First-principles data

an O vacancy with added N near the interface of amorphous HfO2 on monolayer WSe2 (2.0 Å deep in a-HfO<sub>2</sub>, measured from interface 1) was studied in HSE06+D3(BJ) (remark: one site in one model; one charge is only metastable; this method missed its lab check), where its E<sub>t</sub> − E<sub>V</sub> (0/-1, ML WSe<sub>2</sub>) equals -0.19 eV.